Computed values

non-crystalline In-Ga oxide of metal composition In:Ga = 1:5, Ga atom (bonded to 4 O; 3.96 Å from the defect) at an O vacancy holding two H (charge 0; as two H on metals; the missing O was bonded to 3 Ga; nearest metals Ga at 2.0 Å, Ga at 2.1 Å, Ga at 2.5 Å, Ga at 3.4 Å and In at 3.5 Å) | r2SCAN meta-GGA (remark: such values missed their lab check; a learned potential made the glass) | gallium-71 quadrupolar coupling C_Q -13.8 MHz | EFG asymmetry parameter η 0.73
O diffusion along the coincidence interface of Rh(111) with N-terminated wurtzite AlN(000-1), 4:3 lattice match, 30° rotation, strains of -0.1% and -0.1% in AlN | DFT (PBEsol) (remark: the same calculation in r2SCAN missed its lab check; an idealized interface) | excess energy of O on a substitutional site over the most favorable O configuration there 0.00 eV
the reaction TiCpCl3* → TiCpCl2* + Cl* on Al-terminated γ-TiAl(110) precovered with 3.7 CH3CH(CH2)CH3 per nm², 1.37 nm² cell | harmonic transition-state theory on r2SCAN+rVV10//rev-vdW-DF2 (remark: the same calculation in rev-vdW-DF2 missed its lab check on clean surfaces' barriers; the barrier may be too high, as the path starts above the reactants' lowest state; the surface itself rearranges; the energy of spin polarization is rev-vdW-DF2's; the layer rearranges into a higher form than its reference, and a lower one may exist; may include a further rebuilding of the surface; the slab's lower magnetic state isn't used; may be too fast, as any rise to the separated fragments isn't counted) | log10(reaction probability per collision from the gas) at 300 °C, site blocking by the layer ignored -6.0
aqueous [Mn(H3SiO4)(H2O)5]²⁺, octahedral, quintet, ligand bound by 1 O, protonated at O ×3; ligand, in any protonation state: silicate | B3LYP-D4/C-PCM with 12 explicit outer waters | avg. d(Mn–O_ligand) 1.815 Å | d_avg(Mn–OH₂) 2.091 Å | n_HB donated to outer-shell waters 10 | number of H-bonds accepted from outer-shell waters 2